Calculated properties

pristine Cu(111) against a methylated amorphous SiO2 model of SiOCH bearing 2.8 Si-CH3 and 1.4 OH groups per nm², initial uptake of bis(ethylcyclopentadienyl)ruthenium after the inhibitor trichloro(propyl)silane (100 Pa; a full layer wherever it stays), precursor pressure of 10 Pa
functional: transition-state theory on rev-vdW-DF2//r²SCAN+rVV10 (no better than guessing on published processes)
remark: this method missed its lab check on sticking probabilities; first steps on ideal surfaces, not a film's selectivity; one patch of a glass that a learned potential made; the limits are for a further step that takes 1 s or no time; the slab may have a lower form; this approach missed its lab check on selectivity; uptake on Cu(111) may be too high; uptake on SiOCH may be too high
lower bound on log10(r_uptake on Cu(111) / r_uptake on SiOCH) at 150 °C: 12.1
lower bound on log10(r_uptake on Cu(111) / r_uptake on SiOCH) at 250 °C: 11.2
lower bound on log10(r_uptake on Cu(111) / r_uptake on SiOCH) at 350 °C: 8.9
log10(uptake rate on Cu(111) / uptake rate on SiOCH) at 150 °C, upper limit: 17.2
log10(uptake rate on Cu(111) / uptake rate on SiOCH) at 250 °C, upper limit: 13.0
log10(uptake rate on Cu(111) / uptake rate on SiOCH) at 350 °C, upper limit: 10.4